According to r2SCAN meta-GGA, the RuCo₂Ni (112̄0) surface (space group P6̄m2) (d_slab = 6.4 Å) has a magnetic moment of 1.41 μB/atom.

According to r2SCAN meta-GGA, the Ta₂Mn₃Si (101̄0) surface (space group P6₃/mmc) (d_slab = 8.3 Å) has a magnetic moment of 1.02 μB/atom.

At the DFT (PBEsol) level, MgNi₄Ag₄ (space group I4/mmm) shows a magnetic moment of 0.06 μB/atom.

According to HISS, the Hf₂WTiO₈ (010) surface (space group Cmm2) (d_slab = 10.1 Å) has a magnetic moment of 0.11 μB/atom.

At the HSE06 hybrid DFT level, the (100) surface of FeB (iron monoboride) (space group Cmcm) (d_slab = 4.2 Å) shows a magnetic moment of 1.29 μB/atom.

At the HSE06 hybrid DFT level, a (001) thin film of Rh₂Ni₃ (approx. thickness: 13 Å, orientation: {110} (parent cubic basis), substitution: Co for outermost Ni) shows a magnetic moment of 1.19 μB/atom.

According to DFT (PBEsol), the (100) surface of Ni8Sb (space group I4/mmm) (11.3 Å film) has a magnetic moment of 0.30 μB/atom.

According to DFT (PBEsol), a (110) thin film of La₂AuGe (thickness ≈ 10 Å, indices referred to the ordered cell, Ce substituted for the outermost La) has a magnetic moment of 0.34 μB/atom.

At the vdW-DF-C09 level, PdNi₅ (space group P6̄m2) shows a magnetic moment of 0.58 μB/atom.

At the MS1 level, Fe2Pd8Pt (space group C2/m) shows a magnetic moment of 0.88 μB/atom.

At the DFT (PBEsol) level, the Co₂NiCu (112̄0) surface (space group R3m) (d_slab = 4.9 Å) shows a magnetic moment of 1.03 μB/atom.

At the DFT (PBEsol) level, the (110) surface of CoNiCu3Al5 (space group P4mm) (4.1 Å film) shows a magnetic moment of 0.03 μB/atom.